Simulation summary

At the r2SCAN+U+rVV10 level, monoclinic KTlFe₂Cl₈ [C2/m] shows a density-of-states mass of conduction electrons of 19 m_e, an effective density of states for electrons at T = 300 K of 2.1e+21 cm⁻³, an energy separation to the next conduction band of the same spin of 0.00 eV, a m_h* of 5.7 m_e, a m*_DOS,h of 5.3 m_e and a N_V (300 K) of 3e+20 cm⁻³.
According to r2SCAN, triclinic Ag₆SeSCl₂ [P1] has a density-of-states mass of conduction electrons of 0.26 m_e, an effective density of states for electrons at T = 300 K of 3.3e+18 cm⁻³, a gap to the next-higher conduction band of 2.01 eV, a m_h* of 1.6 m_e, a m*_DOS,h of 3.4 m_e and a N_V (300 K) of 1.5e+20 cm⁻³.
At the r2SCAN level, rhombohedral K₄TlY₃O₈ [R-3m] shows a density-of-states mass of conduction electrons of 0.43 m_e, an effective density of states for electrons at T = 300 K of 7.1e+18 cm⁻³, a gap to the next-higher conduction band of 2.43 eV, a m_h* of 2.1 m_e, a m*_DOS,h of 4.8 m_e and a N_V (300 K) of 2.7e+20 cm⁻³.
At the r2SCAN level, monoclinic Na₃ReO₄(OH)₂ [P2₁/m] shows a density-of-states mass of conduction electrons of 12 m_e, an effective density of states for electrons at T = 300 K of 1.1e+21 cm⁻³, a gap to the next-higher conduction band of 0.00 eV, a m_h* of 18 m_e, a m*_DOS,h of 25 m_e and a N_V (300 K) of 3.1e+21 cm⁻³.
According to r2SCAN+rVV10, orthorhombic AgGaPoSe [I2₁2₁2₁] has a density-of-states mass of conduction electrons of 0.043 m_e, an effective density of states for electrons at T = 300 K of 2.2e+17 cm⁻³, a gap to the next-higher conduction band of 1.86 eV, a m_h* of 0.67 m_e, a m*_DOS,h of 1.6 m_e and a N_V (300 K) of 5e+19 cm⁻³.
At the r2SCAN+U+rVV10 level, Na2VCl5 [C2/m] shows a density-of-states mass of conduction electrons of 23 m_e, an effective density of states for electrons at T = 300 K of 2.7e+21 cm⁻³, an energy separation to the next conduction band of the same spin of 1.03 eV, a m*_DOS,h of 18 m_e, a N_V (300 K) of 2e+21 cm⁻³ and a spacing between the uppermost valence band and the next one of like spin of 0.24 eV.
At the r2SCAN+U level, trigonal SrSnVF₆ [P-31c] shows a density-of-states mass of conduction electrons of 0.80 m_e, an effective density of states for electrons at T = 300 K of 1.8e+19 cm⁻³, an energy separation to the next conduction band of the same spin of 1.31 eV, an opposite-spin CB edge relative to the overall CB minimum of 0.03 eV, a m*_DOS,h of 25 m_e and a N_V (300 K) of 3.2e+21 cm⁻³.
At the r2SCAN level, Ba2BiAmO6 [C2/m] shows a density-of-states mass of conduction electrons of 6.2 m_e, an effective density of states for electrons at T = 300 K of 3.9e+20 cm⁻³, an energy separation to the next conduction band of the same spin of 0.06 eV, a m_h* of 1.2 m_e, a m*_DOS,h of 1.1 m_e and a N_V (300 K) of 2.7e+19 cm⁻³.
At the r2SCAN level, NaV2SbO8 [C2/m] shows a density-of-states mass of conduction electrons of 6.9 m_e, an effective density of states for electrons at T = 300 K of 4.6e+20 cm⁻³, a gap to the next-higher conduction band of 0.60 eV, a m_h* of 2.3 m_e, a m*_DOS,h of 5.7 m_e and a N_V (300 K) of 3.4e+20 cm⁻³.
At the r2SCAN+rVV10 level, monoclinic C₁₀H₁₈N₂NiO₈ [P2₁/c] shows a density-of-states mass of conduction electrons of 7.2 m_e, an effective density of states for electrons at T = 300 K of 4.9e+20 cm⁻³, an energy separation to the next conduction band of the same spin of 0.00 eV, an opposite-spin CB edge relative to the overall CB minimum of 0.30 eV, a m_h* of 2.0 m_e and a m*_DOS,h of 2.4 m_e.
At the r2SCAN+rVV10 level, Ca3BiBr3 [Pm-3m] shows a density-of-states mass of conduction electrons of 1.3 m_e, an effective density of states for electrons at T = 300 K of 3.6e+19 cm⁻³, a gap to the next-higher conduction band of 0.00 eV, a m_h* of 0.47 m_e, a m*_DOS,h of 0.91 m_e and a N_V (300 K) of 2.2e+19 cm⁻³.
At the r2SCAN+rVV10 level, monoclinic C₂₃H₁₃NO₂ [P2₁/m] shows a density-of-states mass of conduction electrons of 13 m_e, an effective density of states for electrons at T = 300 K of 1.1e+21 cm⁻³, a gap to the next-higher conduction band of 0.00 eV, a m_h* of 12 m_e, a m*_DOS,h of 8.7 m_e and a N_V (300 K) of 6.4e+20 cm⁻³.
According to r2SCAN+rVV10, monoclinic C₁₂H₁₀Co₂O₁₁S₂ [C2/c] has a density-of-states mass of conduction electrons of 5.2 m_e, an effective density of states for electrons at T = 300 K of 3e+20 cm⁻³, an energy separation to the next conduction band of the same spin of 0.00 eV, an opposite-spin CB edge relative to the overall CB minimum of 0.24 eV, a m*_DOS,h of 14 m_e and a N_V (300 K) of 1.3e+21 cm⁻³.
At the r2SCAN level, tetragonal NdCuOSe [P4/nmm] shows a density-of-states mass of conduction electrons of 0.30 m_e, an effective density of states for electrons at T = 300 K of 4.2e+18 cm⁻³, a gap to the next-higher conduction band of 0.33 eV, a m_h* of 0.96 m_e, a m*_DOS,h of 2.3 m_e and a N_V (300 K) of 9e+19 cm⁻³.
At the r2SCAN level, monoclinic Pu₂F₅ [C2/c] shows a density-of-states mass of conduction electrons of 43 m_e, an effective density of states for electrons at T = 300 K of 7.1e+21 cm⁻³, an energy separation to the next conduction band of the same spin of 0.00 eV, a m*_DOS,h of 39 m_e, a N_V (300 K) of 6e+21 cm⁻³ and a spacing between the uppermost valence band and the next one of like spin of 0.00 eV.
According to r2SCAN+rVV10, FrHo5S8 [C2/m] has a density-of-states mass of conduction electrons of 0.85 m_e, an effective density of states for electrons at T = 300 K of 2e+19 cm⁻³, a gap to the next-higher conduction band of 0.43 eV, a m_h* of 1.3 m_e, a m*_DOS,h of 2.1 m_e and a N_V (300 K) of 7.8e+19 cm⁻³.
According to r2SCAN+U, cubic perovskite KMnF₃ has a density-of-states mass of conduction electrons of 0.52 m_e, an effective density of states for electrons at T = 300 K of 9.5e+18 cm⁻³, an energy separation to the next conduction band of the same spin of 1.60 eV, a m_h* of 10 m_e, a m*_DOS,h of 35 m_e and a N_V (300 K) of 5.2e+21 cm⁻³.
According to r2SCAN+rVV10, monoclinic Rb₄H₂ClF [P2/m] has a density-of-states mass of conduction electrons of 0.52 m_e, an effective density of states for electrons at T = 300 K of 9.4e+18 cm⁻³, a gap to the next-higher conduction band of 0.54 eV, a m_h* of 9.5 m_e, a m*_DOS,h of 9.7 m_e and a N_V (300 K) of 7.6e+20 cm⁻³.
According to r2SCAN, orthorhombic ZnSb₂O(PO₄)₂ [P2₁2₁2₁] has a density-of-states mass of conduction electrons of 8.9 m_e, an effective density of states for electrons at T = 300 K of 6.7e+20 cm⁻³, a gap to the next-higher conduction band of 0.00 eV, a m_h* of 3.2 m_e, a m*_DOS,h of 5.8 m_e and a N_V (300 K) of 3.5e+20 cm⁻³.
According to r2SCAN, monoclinic Ba₂BiNpO₆ [C2/m] has a density-of-states mass of conduction electrons of 16 m_e, an effective density of states for electrons at T = 300 K of 1.5e+21 cm⁻³, an energy separation to the next conduction band of the same spin of 0.00 eV, a m_h* of 16 m_e, a m*_DOS,h of 11 m_e and a N_V (300 K) of 9.7e+20 cm⁻³.
At the r2SCAN+U level, rhombohedral RbCeIn₂I₆ [R3] shows a density-of-states mass of conduction electrons of 29 m_e, an effective density of states for electrons at T = 300 K of 3.9e+21 cm⁻³, an energy separation to the next conduction band of the same spin of 0.00 eV, an opposite-spin CB edge relative to the overall CB minimum of 0.89 eV, a m_h* of 0.86 m_e and a m*_DOS,h of 0.76 m_e.
According to r2SCAN, monoclinic NaBiP₄O₁₂ [P2₁/c] has a density-of-states mass of conduction electrons of 1.2 m_e, an effective density of states for electrons at T = 300 K of 3.3e+19 cm⁻³, a gap to the next-higher conduction band of 0.03 eV, a m_h* of 16 m_e, a m*_DOS,h of 11 m_e and a N_V (300 K) of 9.5e+20 cm⁻³.
At the r2SCAN level, trigonal K₂Hf(PO₄)₂ [P-3] shows a density-of-states mass of conduction electrons of 0.63 m_e, an effective density of states for electrons at T = 300 K of 1.3e+19 cm⁻³, a gap to the next-higher conduction band of 0.39 eV, a m_h* of 12 m_e, a m*_DOS,h of 20 m_e and a N_V (300 K) of 2.3e+21 cm⁻³.
At the r2SCAN+rVV10 level, monoclinic Sr₂SnBiP [P2₁/m] shows a density-of-states mass of conduction electrons of 0.23 m_e, an effective density of states for electrons at T = 300 K of 2.7e+18 cm⁻³, a gap to the next-higher conduction band of 0.81 eV, a m_h* of 1.2 m_e, a m*_DOS,h of 1.8 m_e and a N_V (300 K) of 5.9e+19 cm⁻³.
According to r2SCAN, dolomite (CaMg(CO₃)₂) has a density-of-states mass of conduction electrons of 2.6 m_e, an effective density of states for electrons at T = 300 K of 1.1e+20 cm⁻³, a gap to the next-higher conduction band of 0.09 eV, a m_h* of 5.5 m_e, a m*_DOS,h of 26 m_e and a N_V (300 K) of 3.4e+21 cm⁻³.
According to r2SCAN+U, Cr2P2O7 [C2/m] has a density-of-states mass of conduction electrons of 3.9 m_e, an effective density of states for electrons at T = 300 K of 2e+20 cm⁻³, an energy separation to the next conduction band of the same spin of 0.00 eV, a m_h* of 3.9 m_e, a m*_DOS,h of 5.3 m_e and a N_V (300 K) of 3.1e+20 cm⁻³.
At the r2SCAN+rVV10 level, triclinic C₉H₁₅NOS [P-1] shows a density-of-states mass of conduction electrons of 2.3 m_e, an effective density of states for electrons at T = 300 K of 8.8e+19 cm⁻³, a gap to the next-higher conduction band of 0.27 eV, a m_h* of 3.7 m_e, a m*_DOS,h of 5.1 m_e and a N_V (300 K) of 2.9e+20 cm⁻³.
According to r2SCAN+rVV10, rhombohedral SrIn₂P₂ [R-3m] has a density-of-states mass of conduction electrons of 0.11 m_e, an effective density of states for electrons at T = 300 K of 9e+17 cm⁻³, a gap to the next-higher conduction band of 0.91 eV, a m_h* of 0.19 m_e, a m*_DOS,h of 0.30 m_e and a N_V (300 K) of 4.1e+18 cm⁻³.
At the r2SCAN+U+rVV10 level, orthorhombic Cs₂CrBr₂Cl₂ [Cmce] shows a density-of-states mass of conduction electrons of 5.1 m_e, an effective density of states for electrons at T = 300 K of 2.9e+20 cm⁻³, an energy separation to the next conduction band of the same spin of 0.00 eV, an opposite-spin CB edge relative to the overall CB minimum of 2.02 eV, a m_h* of 2.1 m_e and a m*_DOS,h of 5.8 m_e.
According to r2SCAN+U, tetragonal CeCrZrO₆ [P4₂nm] has a density-of-states mass of conduction electrons of 6.2 m_e, an effective density of states for electrons at T = 300 K of 3.9e+20 cm⁻³, an energy separation to the next conduction band of the same spin of 0.00 eV, an opposite-spin CB edge relative to the overall CB minimum of 1.37 eV, a m_h* of 5.3 m_e and a m*_DOS,h of 8.4 m_e.
At the r2SCAN+rVV10 level, C12H10AgN5O3 [P-1] shows a density-of-states mass of conduction electrons of 9.9 m_e, an effective density of states for electrons at T = 300 K of 7.8e+20 cm⁻³, a gap to the next-higher conduction band of 0.05 eV, a m_h* of 14 m_e, a m*_DOS,h of 13 m_e and a N_V (300 K) of 1.1e+21 cm⁻³.
At the r2SCAN level, triclinic Hf₂ON₂ [P1] shows a density-of-states mass of conduction electrons of 0.65 m_e, an effective density of states for electrons at T = 300 K of 1.3e+19 cm⁻³, a gap to the next-higher conduction band of 0.62 eV, a m_h* of 1.8 m_e, a m*_DOS,h of 2.9 m_e and a N_V (300 K) of 1.2e+20 cm⁻³.